DFT results

[LAK on r2SCAN geometries] amorphous oxide with a metal composition of In:Ga:Zn = 2:1:1, O atom (of a hydroxyl; neighbours Ga at 1.91 Å (which has 4 O), Zn at 2.00 Å (4 O), In at 2.47 Å (7 O); H at 0.981 Å; 0.98 Å from the defect) at interstitial H (charge -1; as a hydroxyl; nearest metals Ga at 2.2 Å, Zn at 2.3 Å, In at 2.4 Å, In at 3.0 Å and In at 3.0 Å) (remark: such values missed their lab check; a learned potential made the glass; it may ionize in a larger cell; metals trap two of the electrons, and in HSE06 such forms are almost never as stable as charge +1): C_Q(¹⁷O) = -5.82 MHz, EFG asymmetry parameter η = 0.25
[r2SCAN+rVV10] (101) surface of α-cristobalite SiO2 with 4.9 Q³ silanols/nm², band of the symmetric Hf-O stretch of OH bonded to two Hf (mixed with the Hf-O stretch of O bonded to two Hf; one mode per cell) at the reacting site after the step Hf-O-H* + Hf(NMe2)4 → Hf-O-Hf(NMe2)3* + HNMe2 (earlier: HfCl4 binds at O-H and loses Cl as HCl, then H2O replaces the grafted group's Cl with OH, releasing HCl (three times)), supercell cross-section 1.6 nm² (remark: not checked against measurements; the product may have lower forms; less sure, as it couples to atoms that were held): infrared band strength per cell for out-of-plane polarisation = 23 km/mol
[r2SCAN-D4//ωB97X-D3(BJ)] gaseous Hf(GeH3)(NMe2)3, name: tris(dimethylamido)(germyl)hafnium (remark: not checked against measurements; the ion is at best metastable; a dipole-bound anion wouldn't show in this basis): electron affinity (adiabatic) = -0.09 eV
[RPBE] single Mn atom adsorbed at the B step edge (triangular microfacet) of Pd(111) (remark: the slab's magnetism may be an artefact): step-foot site energy referenced to the terrace = -0.680 eV